Computed values

crystal; case; functional; remark; result
near-interface Si dangling bond (back bonds: 2 Si, 1 O) in HfO₂ on Si(001); 0.6 Å into the Si from interface 2, the lower (001) face of Si against HfO2, total charge -1, reaction: Si-H → H in one of that atom's back bonds; HISS; "one path at one site in one model; a carrier stays in the bands, so the reacting atoms have another charge; the same calculation in HSE06 missed its lab check"; "activation barrier in the forward direction 2.29 eV; barrier height for the reverse reaction 0.17 eV; energy of the final state relative to the initial state 2.13 eV"
unsaturated Ge bond with Ge_2Si back-bonds near the SiO₂/Si₀.₂₅Ge₀.₇₅(001) interface, Si₀.₂₅Ge₀.₇₅ being strain-free; 0.5 Å into the Si0.25Ge0.75 from interface 2, total charge 0, reaction: Ge• + HCl → Ge-Cl + H; RPBE; "one path at one site in one model; a route with other bond changes is lower; not checked against measurements"; "activation barrier in the forward direction 1.39 eV; barrier height for the reverse reaction 0.00 eV"
vacant O site near the boundary between non-crystalline Al₂O₃ and non-crystalline SiO₂; 6.1 Å into the amorphous SiO2 from interface 1, total charge 0, reaction: among the atoms of Si-Si + HF, a step that breaks F-H and forms Si-H and Si-F; r2SCAN; "one path at one site in one model; a more direct path may be much lower; may include a change elsewhere in the stack; the reactants have a lower arrangement; not checked against measurements"; activation barrier in the forward direction 0.04 eV
Hf3≡O• dangling bond near the a-HfO₂/1L WS₂ interface; 1.8 Å into the amorphous HfO2 from interface 1, total charge 0, reaction: O-H + H′2 → O-H′ + HH′; RPBE; "one path at one site in one model; an end point may not be fully relaxed; more than one step, with one saddle converged; not checked against measurements"; activation barrier in the forward direction 1.08 eV
non-defective Si-O bond near the SiO₂-on-Si₀.₅Ge₀.₅(001) interface (Si₀.₅Ge₀.₅ strained to Si); 0.8 Å into the amorphous SiO2 from interface 1, total charge 0, reaction: Si-O + H2 → Si-H + H-O; RPBE; "one path at one site in one model; not checked against measurements"; "activation barrier in the forward direction 3.03 eV; barrier height for the reverse reaction 0.64 eV; energy of the final state relative to the initial state 2.39 eV"
threefold-coordinated C adatom in a hollow site, bonded to three Si and carrying a dangling bond, near SiO₂ on the polar faces of 4H-SiC (model 3); 0.5 Å into the amorphous SiO2 from interface 1, the Si face, (0001), of 4H-SiC against SiO2, total charge 0, reaction: C• + H2 → C-H + H; r²SCAN+rVV10; "one path at one site in one model; the reactants have a lower arrangement; the same calculation in HSE06 missed its lab check"; activation barrier in the forward direction 0.08 eV
intact Al–O bond near the interface between Al₂O₃ and 4H-SiC(0001); 1.3 Å into the amorphous Al2O3 from interface 1, the Si face, (0001), of 4H-SiC against Al2O3, total charge 0, reaction: Al-O + H2 → Al-H + H-O; r²SCAN+rVV10; "one path at one site in one model; the bonds that change differ from those named; not checked against measurements"; "activation barrier in the forward direction 1.21 eV; barrier height for the reverse reaction 0.34 eV; energy of the final state relative to the initial state 0.86 eV"
O vacancy defect near the interface of an amorphous SiO₂ film with a β-Ga₂O₃(2̄01) substrate; 5.1 Å into the amorphous SiO2 from interface 1, total charge +1, reaction: Si-H-Si → Si-Si + H on a nearby anion; HSE06; "one path at one site in one model; not checked against measurements"; activation barrier in the forward direction 2.38 eV